According to DD-RSH-CAM, a Ta interstitial defect in hawleyite (cadmium(II) sulfide) (remark: further charges may be stable) has a spectral width of the emission at room temperature (e⁻ capture, initial q = +4) of 0.37 eV.

According to r²SCAN with HSE06 band edges, N on S's site in AgGaGeS4 in I-4 has a spectral width of the emission at room temperature (e⁻ capture, initial q = 0) of 0.35 eV.

According to r²SCAN with HSE06 band edges, B on Si's site in CaAlSiO4F in C2/c (remark: further charges may be stable) has a spectral width of the emission at room temperature (e⁻ capture, initial q = 0) of 0.84 eV.

At the r²SCAN with HSE06 band edges level, Mn on Ga's site in CuAu-ordered Ga2AsP in P-4m2 shows a spectral width of the emission at room temperature (e⁻ capture, initial q = 0) of 0.23 eV.

At the r²SCAN with HSE06 band edges level, an Al substitutional on Hf in hafnium dioxide (HfO2) in Pca2_1 (remark: further charges may be stable) shows a spectral width of the emission at room temperature (e⁻ capture, initial q = 0) of 0.71 eV.

At the r²SCAN with HSE06 band edges level, a vanadium substitutional on Cu in AsCuGa2Se2 in I-4m2 (remark: further charges may be stable) shows a spectral width of the emission at room temperature (e⁻ capture, initial q = +2) of 0.27 eV.

According to r²SCAN with HSE06 band edges, F on O's site in Al2MoO6 in P42/mnm (site 4f at 0.3 0.3 0) (remark: further charges may be stable; Its formation energy is below zero at every Fermi level, so either the crystal takes up this defect in bulk, or a competing phase that would limit it isn't listed) has a spectral width of the emission at room temperature (h⁺ capture, initial q = 0) of 0.63 eV.

At the r²SCAN+rVV10 with HSE06 band edges level, an As antisite on the Se site in As3Ga5Se3 in Pmm2 (site 2h at 0.5 0.35 0.28) (remark: further charges may be stable) shows a spectral width of the emission at room temperature (e⁻ capture, initial q = 0) of 0.34 eV.

According to r²SCAN with HSE06 band edges, a H interstitial defect in double perovskite strontium magnesium molybdate in I4/m (remark: further charges may be stable) has a spectral width of the emission at room temperature (h⁺ capture, initial q = 0) of 0.64 eV.

According to r²SCAN with HSE06 band edges, F on S's site in sulvanite Cu3VS4 in P-43m has a spectral width of the emission at room temperature (e⁻ capture, initial q = +1) of 0.19 eV.

At the r²SCAN with HSE06 band edges level, a missing Ga atom in GaLiO6Si2 in C2/c (remark: The perfect crystal gains by a distortion that a defect or a carrier set off in another calculation, so it is probably unstable at 0 K, and these numbers are for the undistorted form) shows a spectral width of the emission at room temperature (e⁻ capture, initial q = -2) of 0.86 eV.

At the r²SCAN+rVV10 with HSE06 band edges level, La on Sr's site in Rb2SrThS4 in P2/m (remark: further charges may be stable) shows a spectral width of the emission at room temperature (h⁺ capture, initial q = 0) of 0.35 eV.

According to r²SCAN+rVV10 with HSE06 band edges, a N substitutional on O in AgK5O2S in P4/mmm has a spectral width of the emission at room temperature (h⁺ capture, initial q = -1) of 0.45 eV.

At the r²SCAN+rVV10 with HSE06 band edges level, Zn vacancy in CsErZnSe3 in Cmcm shows a spectral width of the emission at room temperature (e⁻ capture, initial q = -1) of 0.43 eV.

At the r²SCAN with HSE06 band edges level, an O substitutional on P in CuAu-type In0.5Ga0.5P (remark: further charges may be stable) shows a spectral width of the emission at room temperature (h⁺ capture, initial q = -1) of 0.34 eV.

According to r²SCAN+rVV10 with HSE06 band edges, an O substitutional on As in chalcopyrite-ordered In0.5Ga0.5As (remark: further charges may be stable) has a spectral width of the emission at room temperature (h⁺ capture, initial q = -1) of 0.28 eV.